{"formula": "TiWCo5IrAl4", "sg": "No. 47", "xc": "MACE-MPA-0 (machine-learned potential)", "atomic volume [Å³ per atom]": 13}